{"formula": "AlScBa2Se5", "sg": "Cmc2_1, #36", "xc": "r2SCAN+rVV10 and r2SCAN", "effective e33 along the optimum direction [C m⁻²]": 0.12, "max. longitudinal piezo coefficient d [pC/N]": 7.8, "largest piezoelectric shear constant d [pC/N]": 14.3, "magnitude of the piezoelectric charge constant under hydrostatic pressure [pC/N]": 2.4, "highest longitudinal piezoelectric coefficient g [mV m/N]": 66.6, "maximum thickness-mode electromechanical coupling coefficient k_t² [%]": 0.2}
{"formula": "Si2Se", "sg": "Cmcm, #63", "xc": "HSE06 + SOC", "undoped Seebeck coefficient at 300 K [μV K⁻¹]": -36, "undoped Seebeck coefficient at 600 K [μV K⁻¹]": -36, "undoped Seebeck coefficient at 900 K [μV K⁻¹]": -37}
{"formula": "Pt2PdFeO6", "sg": "Cmmm, #65", "case": "calculated at 300 K", "xc": "r2SCAN+U", "lattice thermal conductivity along the a axis [W/(m K)]": 29, "phonon thermal conductivity along b [W/(m K)]": 22, "lattice thermal conductivity along the c axis [W/(m K)]": 46}
{"formula": "Y3SbO7", "sg": "Cmcm, #63", "xc": "r2SCAN", "pressure shift rate of the highest-frequency vibrational mode [cm-1/GPa]": 5.5, "Grüneisen constant of the highest-frequency vibration": 1.16, "minimum mode Grüneisen parameter for frequencies at or above 50 cm-1": 0.2, "bulk modulus B [GPa]": 169}
{"formula": "CdI2-type silicon(IV) sulfide", "case": "calculated at 600 K", "xc": "r2SCAN+rVV10", "single-grain lattice thermal conductivity κl (a axis, 100 nm grain) [W/(m K)]": 13, "b-axis lattice thermal conductivity of a single 100 nm grain [W/(m K)]": 13, "κL ∥ c (within one 100 nm grain) [W/(m K)]": 0.81}
{"formula": "chalcopyrite copper aluminum selenide", "case": "negative charge carriers (e⁻)", "xc": "PBEsol on HSE06 bands", "drift mobility μd at T = 300 K [cm²/(V s)]": 1200, "μw (300 K) [cm²/(V s)]": 80, "diffusion constant at 300 K [cm²/s]": 31, "carrier momentum relaxation time τm at T = 300 K [fs]": 120, "percentage of resistivity due to acoustic-phonon scattering, rounded to the nearest 5 percent": 5, "conductivity effective mass at 300 K [m_e]": 0.17}
{"formula": "Ti4GeC3 MAX phase", "xc": "r2SCAN", "Ti root mean square displacement (1D RMSD) at 298 K [Å]": 0.052, "Ge root mean square displacement (1D RMSD) at 298 K [Å]": 0.084, "C root mean square displacement (1D RMSD) at 298 K [Å]": 0.059}
{"formula": "tantalum triselenide", "sg": "P2_1/m, #11", "case": "calculated at 300 K", "xc": "r2SCAN+rVV10", "median vg (heat carriers, lowest-κ direction) [km s⁻¹]": 1.1, "median lifetime of heat-carrying phonons along the direction of lowest thermal conductivity [ps]": 83}
{"formula": "LiCl", "sg": "P63mc", "xc": "r2SCAN", "position of the strongest infrared absorption band [cm^-1]": 330, "highest infrared intensity among the vibrational modes [km/mol]": 344, "total infrared absorption intensity [km/mol]": 523, "highest LO frequency of the IR-active modes [cm^-1]": 445, "experimental value": "LiCl (NaCl type, Fm-3m): zone-centre LO phonon = 398 cm⁻¹ (infrared reflectivity oscillator fit)"}
{"formula": "Sr3BaSb2O", "sg": "I4mm, #107", "xc": "r2SCAN+rVV10", "pressure shift rate of the highest-frequency vibrational mode [cm-1/GPa]": 13.3, "Grüneisen constant of the highest-frequency vibration": 1.97, "minimum mode Grüneisen parameter for frequencies at or above 50 cm-1": -0.72, "bulk modulus B [GPa]": 42}
{"formula": "PdRb2F6", "sg": "P6_3mc, #186", "case": "calculated at 300 K", "xc": "r2SCAN", "median MFP of heat-carrying phonons [nm]": 5.6, "median group velocity vg of the heat carriers [km s⁻¹]": 1.6, "median phonon lifetime (heat-carrying modes) [ps]": 3.4}
{"formula": "MgTa2S4", "sg": "Imm2", "xc": "r2SCAN", "mean phonon frequency ⟨ω⟩ for Mg atoms [cm^-1]": 211, "mean phonon frequency ⟨ω⟩ for Ta atoms [cm^-1]": 156, "mean phonon frequency ⟨ω⟩ for S atoms [cm^-1]": 306}
{"formula": "AuKSe2", "sg": "P4/mbm, #127", "xc": "r2SCAN+rVV10", "cV(298 K) [J/g·K]": 0.244}
{"formula": "natisite-type lithium titanosilicate", "case": "negative charge carriers (e⁻)", "xc": "r2SCAN + SOC", "Seebeck coefficient (1e+18 cm⁻³ doping, 900 K) [μV K⁻¹]": -816, "Seebeck coefficient (1e+19 cm⁻³ doping, 900 K) [μV K⁻¹]": -618, "Seebeck coefficient (1e+20 cm⁻³ doping, 900 K) [μV K⁻¹]": -420, "Seebeck coefficient (1e+21 cm⁻³ doping, 900 K) [μV K⁻¹]": -222}
{"formula": "tetragonal tungsten silicide", "xc": "PBEsol + SOC", "electron–phonon coupling constant λ": 0.08, "relative contribution of the three lowest phonon branches to λ [%]": 57, "SC transition temperature (Tc) [K]": 0.00, "anisotropic superconducting transition temperature [K]": 0.00, "electronic heat capacity coefficient renormalised by electron-phonon coupling [mJ/(K² mol of formula units)]": 0.57, "Fermi-level density of states g(EF) summed over spin [per eV per atom]": 0.07}
{"formula": "SnNb3S6", "sg": "P6322", "xc": "r2SCAN", "density of states at the Fermi level with spin-orbit coupling [per eV per atom]": 0.29}